DFT results

With r²SCAN+rVV10, we obtain for Bi2GeSe4 in R3m (at 300 K) a frequency at which the normalised accumulated lattice thermal conductivity for 100 nm crystallites reaches 50% of 47 cm^-1 and a frequency at which the normalised accumulated lattice thermal conductivity for 100 nm crystallites reaches 90% of 92 cm^-1.
With r²SCAN and r²SCAN+rVV10, we obtain for VAg3S4 in P-43m a largest ω_LO among the polar modes of 404 cm^-1.
Calculations on positive charge carriers (holes) in BaZnBO3F in P-6 with HSE06 + SOC yield a Seebeck coefficient α for a doping density of 1e+18/cm³ at 600 K of 793 uV/K, a Seebeck coefficient α for a doping density of 1e+19/cm³ at 600 K of 595 uV/K, a Seebeck coefficient α for a doping density of 1e+20/cm³ at 600 K of 398 uV/K and a Seebeck coefficient α for a doping density of 1e+21/cm³ at 600 K of 213 uV/K.
Calculations on HgB4O7 in Pmn21 with r2SCAN yield an elastic stiffness C11 of 295 GPa, an elastic stiffness C12 of 53.5 GPa, an elastic stiffness C13 of 50.3 GPa, an elastic stiffness C22 of 316 GPa, an elastic stiffness C23 of 53.7 GPa and an elastic stiffness C33 of 374 GPa.